DFT results

formula  case  method  remark  result
Si(001)-2×1 with all other surface sites capped by H  band of the antisymmetric deformation of CH3 bonded to Si (2 modes per cell) at the reacting site after the step SiH3CH3(g) → SiH2CH3* + H* (at the two atoms of one dimer (bare Ge and bare Ge)), cell covering 2.4 square nanometres  PBEsol  the product may have lower forms  intensity-weighted mean harmonic frequency 1372 1/cm
*CH3CH(CH3)O + *NH3 → *CH3CH(CH3)OH + *NH2 on the mixed N/Ti-terminated TiN(100) surface  -  harmonic transition-state theory on optB88-vdW//rev-vdW-DF2  the same calculation in rev-vdW-DF2 missed its lab check on barriers; the saddle has no imaginary mode on a rigid slab; a lower minimum than the products' lies just after the saddle  log10 of the site-normalized backward rate constant in s⁻¹ at unit coverages, 300 °C 13.1